Simulation summary

According to r²SCAN on r²SCAN+rVV10 geometries, a free-standing (010) film of 6 cation layers cut from polar orthorhombic (Pca21) Hf0.5Zr0.5O2 (polar axis c, Hf and Zr in alternate planes, 2×1 cell, bare, doped with 1 Sr for Hf and 1 O vacancy per 53 Å² cell, dopants in the second cation layer) (remark: not checked against measurements) has an energy to dissolve NaCl-structure SrO in the host and precipitate monoclinic HfO2 of 0.063 eV per Sr and a change in vacuum-level offset upon doping (face nearer the dopants minus far face) of -0.76 eV. According to one-shot HSE06 on r²SCAN+rVV10 orbitals and geometries, an unsupported (111) nanosheet comprising 6 cationic layers of m-ZrO2 (P21/c) (unpassivated, 49 Å² cell containing 1 Sr_Zr and 1 oxygen vacancy, dopants in the first cation layer at the surface) (remark: not checked against measurements) has an energy to dissolve NaCl-structure SrO in the host and precipitate monoclinic ZrO2 of -0.696 eV per Sr.